HfZrO4 in Pc, La on Zr's site next to Si on Hf's site, polar orthorhombic phase, Hf and Zr in alternate (001) planes, charge -1
functional: DFT-r2SCAN
Bader charge of O (one atom 1.1 Å from the defect's centre): -1.51 e
Bader charge of O (one atom 2.1 Å from the defect's centre, the lower in value of 2 sorts there): -1.51 e
Bader charge of O (one atom 2.1 Å from the defect's centre, the higher in value of 2 sorts there): -1.31 e
Bader charge of O (one atom 2.4 Å from the defect's centre): -1.51 e
Bader charge of O (one atom 3.0 Å from the defect's centre): -1.33 e
Bader charge of O (one atom 3.1 Å from the defect's centre): -1.35 e

anatase TiO2(001) hydroxylated to 4.7 terminal OH groups/nm², surface O atom (bonded to H and Ti, and to Al of the adsorbate; donating an H bond to O; level with the adsorbate-free surface's top heavy atom) beside intact adsorbed AlMe2Cl, surface coverage 0.78 nm⁻²
functional: r2SCAN on r2SCAN+rVV10 geometries
remark: the real surface's full reconstruction is left out; at best metastable, as a reacted form is lower
Bader charge of O (ground state): -1.39 e
Bader charge of O (with the core hole, counting its charge): -0.86 e